r2SCAN+D3(BJ)-ATM predicts that the trigonal Al2 Ge2 O8 Sr1(11-20) surface (space group P-3) (d_slab = 8.0 Å) has a valence band maximum below the vacuum level of 5.9 eV.